Computed values

The reaction O-Mn(iPr-amd)* + H2S → O-Mn(SH)* + HiPr-amd (co-reactant's ligand exchange; following O-H* + Mn(iPr-amd)2 → O-Mn(iPr-amd)* + HiPr-amd; the grafted Mn is bonded to one O and one OH of the surface; iPr-amd = N,N'-diisopropylacetamidinato) on hydroxylated (101) surface of α-cristobalite SiO2, 4.9 OH nm⁻², all single silanols (periodic surface cell, 1.63 nm²) was studied in r2SCAN+rVV10, where its d(H–N) at the TS (bond formed) equals 1.66 Å, its d(Mn–S) at the TS (bond formed) equals 2.62 Å, its R(S-H) in the transition-state geometry, bond broken equals 1.45 Å, its TS bond length of the shorter of the two Mn–N bonds that are cleaved equals 2.09 Å, its R(Mn-N) in the transition-state geometry, longer of the two bonds broken equals 2.38 Å and its lower bound on ν_imag at the transition state equals 137 1/cm.
Within r2SCAN+rVV10, the reaction O-H* + Ti(NMe2)4 → O-Ti(NMe2)3* + HNMe2 (first ligand exchange) on OH/H-terminated AlN(10-10), with one OH per surface Al and one H per surface N (periodic surface cell, 0.93 nm²) is found to have a d(H–N) at the TS (bond formed) of 1.32 Å, a d(Ti–O) at the TS (bond formed) of 2.23 Å, a R(O-H) in the transition-state geometry, bond broken of 1.18 Å, a R(Ti-N) in the transition-state geometry, bond broken of 2.11 Å and a lower bound on ν_imag at the transition state of 596 1/cm.